{"compound": "(10-10) ordered Hf0.5Zr0.5C surface", "space_group": "R-3m", "system": "5.7-Å-thick slab", "method": "DFT-PBE", "electronic density of states near the Fermi level (within about 0.2 eV) [states/eV per atom]": 0.616}
{"compound": "YNi2B2C (yttrium nickel borocarbide)", "space_group": "I4/mmm", "system": "(100) surface plane, 3.5-Å-thick slab", "method": "DFT (LDA)", "electronic density of states near the Fermi level (within about 0.2 eV) [states/eV per atom]": 0.469}
{"compound": "(11-20) BaAu2 surface", "space_group": "P6/mmm", "system": "12.0-Å-thick slab", "method": "DFT-r2SCAN", "remark": "doubtful", "electronic density of states near the Fermi level (within about 0.2 eV) [states/eV per atom]": 0.250}
{"compound": "delta′-niobium(III) nitride", "method": "DFT-PBEsol", "electronic density of states near the Fermi level (within about 0.2 eV) [states/eV per atom]": 0.199, "avg. Fermi velocity v_F [10⁵ m/s]": 4.752}
{"compound": "Co2NiSi6", "space_group": "Immm", "method": "DFT-r2SCAN", "electronic density of states near the Fermi level (within about 0.2 eV) [states/eV per atom]": 0.228}
{"compound": "(010) LiTi2O4 surface", "space_group": "Imm2", "system": "6.0-Å-thick slab", "method": "r2SCAN+D3(BJ)", "remark": "doubtful", "electronic density of states near the Fermi level (within about 0.2 eV) [states/eV per atom]": 0.165}
{"compound": "HfSeTe", "space_group": "P3m1", "system": "nanosheet, 3-layer", "method": "DFT-PBE", "electronic density of states near the Fermi level (within about 0.2 eV) [states/eV per atom]": 0.208}
{"compound": "W2Mo", "space_group": "Fmmm", "system": "(010) surface, 8.9 Å film", "method": "DFT-PBE", "electronic density of states near the Fermi level (within about 0.2 eV) [states/eV per atom]": 0.772}
{"compound": "(110) Heusler MnCo2Ge surface", "system": "6.0-Å-thick slab", "method": "DFT-PBEsol", "electronic density of states near the Fermi level (within about 0.2 eV) [states/eV per atom]": 0.885, "spin polarisation of the electronic states near the Fermi level [%]": 9.66, "maximum site-projected spin moment [μB]": 3.364}
{"compound": "(100) Y2Ni2Ge surface", "space_group": "Immm", "system": "4.1-Å-thick slab", "method": "r2SCAN+rVV10", "electronic density of states near the Fermi level (within about 0.2 eV) [states/eV per atom]": 0.740}
{"compound": "(10-10) TiNbC2 surface", "space_group": "R-3m", "system": "4.5-Å-thick slab", "method": "DFT-PBE", "electronic density of states near the Fermi level (within about 0.2 eV) [states/eV per atom]": 0.709}
{"compound": "heazlewoodite (trinickel disulphide)", "system": "(10-11) surface plane, 12.0-Å-thick slab", "method": "DFT-PBE", "electronic density of states near the Fermi level (within about 0.2 eV) [states/eV per atom]": 0.494}
{"compound": "(110) TiVSi4 surface", "space_group": "F222", "system": "4.1-Å-thick slab", "method": "DFT-PBE", "electronic density of states near the Fermi level (within about 0.2 eV) [states/eV per atom]": 0.763}
{"compound": "(100) ordered PtGe0.5Si0.5 surface", "space_group": "Pmma", "system": "7.5-Å-thick slab", "method": "revPBE", "electronic density of states near the Fermi level (within about 0.2 eV) [states/eV per atom]": 0.282}
{"compound": "TaNb2C3", "space_group": "I4/mmm", "system": "(001) surface, 13.5 Å film", "method": "DFT-PBEsol", "electronic density of states near the Fermi level (within about 0.2 eV) [states/eV per atom]": 0.321}
{"compound": "AuCuSn2", "space_group": "P-6m2", "method": "DFT-r2SCAN", "electronic density of states near the Fermi level (within about 0.2 eV) [states/eV per atom]": 0.321}